Crystal  Symmetry  System  Theory  Remark  Result
gas-phase dissociative ionization e⁻ + TaCl2(NMe2) → TaCl2 + NMe2⁺ (rearranged) + 2 e⁻  -  -  ωB97M-V//ωB97X-D3(BJ)  not checked against measurements; a ground state's spin is unsure; spin-contaminated  minimum energy thermochemically required for the reaction at 0 K 9.86 eV
AlAs  #216  relaxed (111)[11-2] shear, constant hydrostatic P = 4 GPa, stress and strain measured from the pressurized state  HSE06 on r2SCAN geometries  not checked against measurements  τ_ideal (est. at r2SCAN γ_peak) 5.60 GPa
O3 adsorbed on Ge(110), with one H on each top Ge atom  -  coverage 0.74 per nm², reacted: split into O2 (on Ge) and O (on Ge), 1 O-O bond opened  RPBE-D3//r2SCAN+rVV10  not checked against measurements; other products may be lower  reactive adsorption energy E_ads vs. gas-phase adsorbate (more negative = stronger binding) -3.74 eV
adsorbate-free CaO(100)  -  top Ca atom (originally bonded to 5 O) carrying 2 Cl and 1 TMEDA (the surface has 2 H on its O atoms; TMEDA = tetramethylethylenediamine), in-plane supercell area: 1.37 nm2  r2SCAN+rVV10  a state may be metastable  Bader charge of the Ca atom 1.56 e; total ligand charge from Bader analysis -1.69 e; outward shift of the Ca atom 1.43 Å; shortest Ca–surface bond length 2.25 Å; number of remaining Ca–surface bonds 2